Simulation summary

Task: estimate the PET-MAD-S 1.6 (machine-learned potential) result for monoclinic HfMo2O8 in C2/c (remark: without LO-TO splitting).
Answer: highest zone-center phonon 977 cm-1

Q: What does r²SCAN give for Ba2RuInO6 in Fm-3m (+1.5% isotropic strain within the (111) plane) (remark: not the ground state; without LO-TO splitting)?
A: The highest zone-center phonon is 739 cm-1.